First-principles data

| Compound | Theory | Remark | Φ$_m$,eff [eV] |
|---|---|---|---|
| a-Al$_2$O$_3$ covered by crystalline W$_3$TiN$_4$, with 2 interfacial O atoms per nm² | r2SCAN | a learned potential made the glass; this method failed its lab check | 3.913 |